Calculated properties

Calculations on the reaction H2* + Cl* → HCl* + H* on Co/Si-terminated CoSi2(110) with harmonic transition-state theory on RPBE//rev-vdW-DF2 yield a log10 k_fwd (s⁻¹ per site, unit coverages) at 200 °C of 1.7, a log10 k_fwd (s⁻¹ per site, unit coverages) at 300 °C of 3.6, a log10 k_fwd (s⁻¹ per site, unit coverages) at 400 °C of 5.0 and a log10 kb (s⁻¹ per site, unit coverages) at 300 °C of 9.9. Calculations on the reaction MoCl5* + Si* → MoCl4* + SiCl* on the Mo(321) surface with harmonic transition-state theory on rev-vdW-DF2 (remark: this method missed its lab check on barriers; the barrier may be far too high, as the path may not begin at the reactant's lowest pose; only an estimate, as no saddle converged) yield a log10 k_fwd (s⁻¹ per site, unit coverages) at 200 °C of -8.8, a log10 k_fwd (s⁻¹ per site, unit coverages) at 300 °C of -4.9, a log10 k_fwd (s⁻¹ per site, unit coverages) at 400 °C of -2.2 and a log10 kb (s⁻¹ per site, unit coverages) at 300 °C of -4.1.